DFT results

Formula & System & Functional & Remark & Result \\
\hline
gaseous In(O2CH) & name: (formato)indium & ωB97M-V without VV10//ωB97X-D3(BJ) & - & permanent dipole moment 1.46 D \\
3C-gallium monophosphide & interstitial W atom (W$_\text{i}$) & HSE06 & a lower state may be missing; spin-orbit coupling matters here, and is left out; less sure for a partly filled d or f shell; this method missed its lab check & ε(2+/1+) − E$_{v}$ 0.56 eV; E$_{c}$ − ε(2+/1+) 1.70 eV; ε(1+/0) − E$_{v}$ 1.10 eV; E$_{c}$ − ε(1+/0) 1.16 eV \\
interstitial hydrogen near the interfaces of Si$_{3}$N$_{4}$ with the two polar faces of GaN & 0.2 Å into the amorphous Si3N4 from interface 2, the N face, (000-1), of GaN against Si3N4, bonded to 1 N at charge +1, bonded to 1 N at charge -1, Fermi level at the VBM of GaN, against H2 molecules & r2SCAN & one site in one model; not checked against measurements & formation energy, charge state +1 -2.63 eV \\
Ru at the coincidence interface of Rh(111) with Ti-terminated TiN(111) & one solute atom per 1.00 nm², matched at 16:13 surface cells, rotated by 13.9°, TiN strained by -0.4% and -0.4% & PBEsol & not checked against measurements; an idealized interface, with no sites tried inside the TiN & impurity segregation energy from substitutional solution in bulk rhodium, energetically most favourable site (negative if bound) 0.07 eV \\